First-principles data

Formula	Symmetry	Case	Theory	Remark	E<sub>f</sub> [eV]
Y<sub>6</sub>ZnSe<sub>5</sub>	C2/m	neutral V<sub>Se</sub> (site 3 of 3), 36-atom cell, from the pure elements	PET-OMat-S (machine-learned potential)	-	4.0
K<sub>2</sub>BaMnV<sub>2</sub>O<sub>8</sub>	P-3m1	neutral Vac<sub>V</sub>, 28-atom cell, from the pure elements	DFT-PBEsol	-	7.1
Ba3ScHf2O9	P-3m1	neutral N interstitial, 30-atom cell, from the pure elements	DFT-PBEsol	doubtful: a missing or small moment may come from starting with too little spin, or none	1.5
InGa<sub>6</sub>As<sub>7</sub>	R3m	neutral V<sub>Ga</sub> (site 1 of 6), 42-atom cell, from the pure elements	r²SCAN+D3(BJ)	-	3.6
CaPdAu	C2/m	neutral Au<sub>Ca</sub>, 36-atom cell, from the pure elements	DFT-HSE06	doubtful: it includes the strain energy of another functional's geometry	0.9
NiZn<sub>2</sub>O<sub>4</sub>	Imma	neutral V<sub>Zn</sub> (6-fold site), 28-atom cell, from the pure elements	DFT-PBEsol	-	4.9
Hf<sub>2</sub>CrIn	P4/mmm	neutral V<sub>Cr</sub>, 32-atom cell, from the pure elements	DFT-HSE06	doubtful: it includes the strain energy of another functional's geometry	0.3
ordered TiPdIn<sub>0.5</sub>Ga<sub>0.5</sub>	P-6m2	neutral V<sub>Ga</sub>, 36-atom cell, from the pure elements	DFT-r2SCAN	-	1.3
TaWRu<sub>6</sub>	P4/mmm	neutral Ta<sub>W</sub>, 32-atom cell, from the pure elements	OFR2	doubtful: it includes the strain energy of another functional's geometry	-0.6
Ga<sub>6</sub>PAs<sub>2</sub>Sb<sub>3</sub>	Cm	neutral V<sub>Ga</sub> (next to 2 As and 2 Sb), 36-atom cell, from the pure elements	DFT-r2SCAN	doubtful	2.6
Ba4PdZn3	Pmm2	neutral Zn vacancy (site 2 of 3), 32-atom cell, from the pure elements	PET-OMat-S (machine-learned potential)	-	0.7
In2AlAs3	P-3m1	neutral O interstitial, 24-atom cell, from the pure elements	SevenNet-0 (machine-learned potential)	-	-2.3
CaAgF<sub>3</sub>	R3c	neutral Cu<sub>i</sub>, 30-atom cell, from the pure elements	DFT-HSE06	doubtful: it includes the strain energy of another functional's geometry	2.9
TiMnTe4	P-3m1	neutral Ti-on-Te antisite (next to 3 Mn), 24-atom cell, from the pure elements	DFT (LDA)	doubtful: it includes the strain energy of another functional's geometry	1.5
Mg<sub>2</sub>Pb<sub>3</sub>S<sub>3</sub>Se<sub>2</sub>	Cm	neutral V<sub>Pb</sub> (site 2 of 3), 30-atom cell, from the pure elements	MS2	doubtful: it includes the strain energy of another functional's geometry	2.1
Ca<sub>3</sub>Pt<sub>2</sub>Rh<sub>2</sub>Ge<sub>4</sub>	Immm	neutral Rh<sub>Ge</sub> (3-fold site), 33-atom cell, from the pure elements	DFT (LDA)	doubtful: it includes the strain energy of another functional's geometry	1.1